First-principles data

[AFQMC] AgCNS (Cm): atomization energy per atom = 4.310 eV/atom
[AFQMC] TeAsCl (P6_3mc): atomization energy per atom = 2.602 eV/atom
[AFQMC] Se3S (P1): atomization energy per atom = 2.647 eV/atom
[AFQMC] cubic CdS (F-43m): atomization energy per atom = 2.855 eV/atom; vs lab value: CdS (phase not stated): cohesive energy = 128 kcal/mol (atomization energy per formula unit)